Calculated properties

[BEEF-vdW] HgSb₂ (P3̄m1, #164), neutral V_Hg, 27-atom cell, Sb-rich (remark: doubtful: it includes the strain energy of another functional's geometry): defect formation enthalpy ΔH_f = 0.27 eV
[HSE] CaIr₄Zn₈ (I4/mmm, #139), neutral V_Zn (next to 4 Ir and 6 Zn), 26-atom cell, from the pure elements (remark: doubtful: it includes the strain energy of another functional's geometry): defect formation enthalpy ΔH_f = 2.06 eV